When a two-atom system of uncharged B and I in free space (lowest electronic state found, relative to the separate atoms) is calculated with scalar-relativistic PBE0 (remark: not checked against measurements), the interatomic potential at 0.2 Å is 5127.1 eV, the interatomic potential at 0.25 Å is 3207.0 eV, the interatomic potential at 0.3 Å is 2114.7 eV, the interatomic potential at 0.35 Å is 1469.1 eV, the interatomic potential at 0.4 Å is 1065.7 eV and the interatomic potential at 0.45 Å is 794.3 eV.
We ran scalar-relativistic ωB97M-V on an isolated pair of neutral Zn and Rh atoms (lowest electronic state found, relative to the separate atoms) (remark: not checked against measurements) and found that its interatomic potential at 2.2 Å is -1.054 eV.
We ran scalar-relativistic r2SCAN on a two-atom system of uncharged Kr and W in free space (lowest electronic state found, relative to the separate atoms) (remark: not checked against measurements) and found that its interatomic potential at 0.35 Å is 9072.5 eV, its interatomic potential at 0.4 Å is 6210.6 eV, its interatomic potential at 0.45 Å is 4384.1 eV, its interatomic potential at 0.5 Å is 3138.2 eV, its interatomic potential at 0.6 Å is 1643.4 eV and its interatomic potential at 0.7 Å is 925.7 eV.
We ran scalar-relativistic Hartree-Fock on an isolated pair of neutral K and Y atoms (lowest electronic state found, relative to the separate atoms) (remark: not checked against measurements) and found that its interatomic potential at 0.25 Å is 8056.2 eV, its interatomic potential at 0.3 Å is 5295.0 eV, its interatomic potential at 0.35 Å is 3697.7 eV, its interatomic potential at 0.4 Å is 2608.2 eV, its interatomic potential at 0.45 Å is 1850.8 eV and its interatomic potential at 0.5 Å is 1355.5 eV.
We ran scalar-relativistic LDA on an isolated pair of neutral Al and Br atoms (lowest electronic state found, relative to the separate atoms) (remark: not checked against measurements) and found that its interatomic potential at 1.1 Å is 54.93 eV, its interatomic potential at 1.2 Å is 36.23 eV, its interatomic potential at 1.3 Å is 22.87 eV, its interatomic potential at 1.4 Å is 13.42 eV, its interatomic potential at 1.5 Å is 6.860 eV and its interatomic potential at 1.6 Å is 2.393 eV.
When an isolated pair of neutral H and Se atoms (lowest electronic state found, relative to the separate atoms) is calculated with scalar-relativistic LDA (remark: not checked against measurements), the interatomic potential at 0.05 Å is 6615.0 eV, the interatomic potential at 0.07 Å is 4147.8 eV, the interatomic potential at 0.1 Å is 2435.6 eV, the interatomic potential at 0.125 Å is 1701.6 eV, the interatomic potential at 0.15 Å is 1241.2 eV and the interatomic potential at 0.2 Å is 712.2 eV.
When a two-atom system of uncharged Y and Xe in free space (lowest electronic state found, relative to the separate atoms) is calculated with scalar-relativistic ωB97M-V (remark: not checked against measurements), the interatomic potential at 1.4 Å is 69.00 eV, the interatomic potential at 1.5 Å is 49.82 eV, the interatomic potential at 1.6 Å is 35.57 eV, the interatomic potential at 1.8 Å is 18.37 eV, the interatomic potential at 2 Å is 9.571 eV and the interatomic potential at 2.2 Å is 4.922 eV.
We ran scalar-relativistic LDA on a two-atom system of uncharged Kr and Rh in free space (lowest electronic state found, relative to the separate atoms) (remark: not checked against measurements) and found that its interatomic potential at 0.7 Å is 780.6 eV, its interatomic potential at 0.8 Å is 482.5 eV, its interatomic potential at 0.9 Å is 298.3 eV, its interatomic potential at 1 Å is 183.8 eV, its interatomic potential at 1.1 Å is 114.5 eV and its interatomic potential at 1.2 Å is 71.83 eV.
When a two-atom system of uncharged Na and Bi in free space (lowest electronic state found, relative to the separate atoms) is calculated with scalar-relativistic MP2 (remark: not checked against measurements), the interatomic potential at 0.35 Å is 3798.6 eV, the interatomic potential at 0.4 Å is 2667.0 eV, the interatomic potential at 0.45 Å is 1915.7 eV, the interatomic potential at 0.5 Å is 1399.0 eV, the interatomic potential at 0.6 Å is 785.6 eV and the interatomic potential at 0.7 Å is 471.8 eV.
When a two-atom system of uncharged Mn and Ta in free space (lowest electronic state found, relative to the separate atoms) is calculated with scalar-relativistic PBE0 (remark: not checked against measurements; lacks spin-orbit coupling, which matters here), the interatomic potential at 1.6 Å is 2.040 eV, the interatomic potential at 1.8 Å is -0.368 eV and the interatomic potential at 2 Å is -1.047 eV.
When a two-atom system of uncharged La and Ir in free space (lowest electronic state found, relative to the separate atoms) is calculated with scalar-relativistic LDA (remark: not checked against measurements; lacks spin-orbit coupling, which matters here), the interatomic potential at 1.8 Å is -4.876 eV and the interatomic potential at 2 Å is -8.703 eV.
When an isolated pair of neutral H and La atoms (lowest electronic state found, relative to the separate atoms) is calculated with scalar-relativistic r2SCAN (remark: not checked against measurements), the interatomic potential at 0.25 Å is 746.7 eV, the interatomic potential at 0.3 Å is 499.9 eV, the interatomic potential at 0.35 Å is 348.6 eV and the interatomic potential at 0.4 Å is 252.8 eV.
When an isolated pair of neutral Co and In atoms (lowest electronic state found, relative to the separate atoms) is calculated with scalar-relativistic CCSD(T) (remark: not checked against measurements), the interatomic potential at 1.6 Å is 10.80 eV, the interatomic potential at 2 Å is 0.714 eV and the interatomic potential at 2.2 Å is -0.625 eV.
We ran scalar-relativistic PBE0 on a two-atom system of uncharged B and Cs in free space (lowest electronic state found, relative to the separate atoms) (remark: not checked against measurements; the basis may hold a barely bound electron too tightly) and found that its interatomic potential at 0.15 Å is 9030.2 eV and its interatomic potential at 0.45 Å is 819.1 eV.
When a two-atom system of uncharged Ge and Os in free space (lowest electronic state found, relative to the separate atoms) is calculated with scalar-relativistic PBE0 (remark: not checked against measurements; lacks spin-orbit coupling, which matters here), the interatomic potential at 1 Å is 181.3 eV, the interatomic potential at 1.1 Å is 113.5 eV, the interatomic potential at 1.2 Å is 71.43 eV, the interatomic potential at 1.3 Å is 44.80 eV, the interatomic potential at 1.4 Å is 27.20 eV and the interatomic potential at 1.5 Å is 15.52 eV.
When a two-atom system of uncharged Be and S in free space (lowest electronic state found, relative to the separate atoms) is calculated with scalar-relativistic r2SCAN (remark: not checked against measurements), the interatomic potential at 0.7 Å is 73.81 eV, the interatomic potential at 0.8 Å is 49.12 eV, the interatomic potential at 0.9 Å is 32.97 eV, the interatomic potential at 1 Å is 21.07 eV, the interatomic potential at 1.1 Å is 12.14 eV and the interatomic potential at 1.2 Å is 5.821 eV.
We ran scalar-relativistic r2SCAN on a two-atom system of uncharged Na and I in free space (lowest electronic state found, relative to the separate atoms) (remark: not checked against measurements) and found that its interatomic potential at 1.1 Å is 65.20 eV, its interatomic potential at 1.2 Å is 43.62 eV, its interatomic potential at 1.3 Å is 29.87 eV, its interatomic potential at 1.4 Å is 20.69 eV, its interatomic potential at 1.5 Å is 14.23 eV and its interatomic potential at 1.6 Å is 9.481 eV.
We ran scalar-relativistic ωB97M-V on a two-atom system of uncharged C and O in free space (lowest electronic state found, relative to the separate atoms) (remark: not checked against measurements) and found that its interatomic potential at 0.05 Å is 9977.3 eV, its interatomic potential at 0.07 Å is 6395.1 eV, its interatomic potential at 0.1 Å is 3845.0 eV, its interatomic potential at 0.125 Å is 2714.2 eV, its interatomic potential at 0.15 Å is 1994.7 eV and its interatomic potential at 0.2 Å is 1169.0 eV.
When a two-atom system of uncharged Ca and Tl in free space (lowest electronic state found, relative to the separate atoms) is calculated with scalar-relativistic PBE0 (remark: not checked against measurements; lacks spin-orbit coupling, which matters here), the interatomic potential at 2.8 Å is -0.275 eV.
We ran scalar-relativistic PBE0 on a two-atom system of uncharged Ru and Ag in free space (lowest electronic state found, relative to the separate atoms) (remark: not checked against measurements) and found that its interatomic potential at 0.35 Å is 8231.1 eV, its interatomic potential at 0.4 Å is 5637.3 eV, its interatomic potential at 0.45 Å is 4017.8 eV, its interatomic potential at 0.5 Å is 2964.9 eV, its interatomic potential at 0.6 Å is 1694.0 eV and its interatomic potential at 0.7 Å is 980.1 eV.
When a two-atom system of uncharged Ca and Ir in free space (lowest electronic state found, relative to the separate atoms) is calculated with scalar-relativistic r2SCAN (remark: not checked against measurements), the interatomic potential at 0.7 Å is 656.8 eV, the interatomic potential at 0.8 Å is 382.8 eV and the interatomic potential at 0.9 Å is 227.1 eV.
When an isolated pair of neutral Ni and Ta atoms (lowest electronic state found, relative to the separate atoms) is calculated with scalar-relativistic Hartree-Fock (remark: not checked against measurements), the interatomic potential at 0.8 Å is 394.1 eV and the interatomic potential at 0.9 Å is 228.2 eV.
We ran scalar-relativistic PBE0 on a two-atom system of uncharged Mn and Fe in free space (lowest electronic state found, relative to the separate atoms) (remark: not checked against measurements) and found that its interatomic potential at 0.2 Å is 11807.9 eV, its interatomic potential at 0.25 Å is 7151.7 eV, its interatomic potential at 0.3 Å is 4584.9 eV, its interatomic potential at 0.35 Å is 3104.4 eV, its interatomic potential at 0.4 Å is 2198.7 eV and its interatomic potential at 0.45 Å is 1566.6 eV.
When an isolated pair of neutral Be and Nb atoms (lowest electronic state found, relative to the separate atoms) is calculated with scalar-relativistic Hartree-Fock (remark: not checked against measurements), the interatomic potential at 0.35 Å is 1013.7 eV, the interatomic potential at 0.4 Å is 719.7 eV, the interatomic potential at 0.45 Å is 521.9 eV, the interatomic potential at 0.5 Å is 387.0 eV, the interatomic potential at 0.6 Å is 226.4 eV and the interatomic potential at 0.7 Å is 140.2 eV.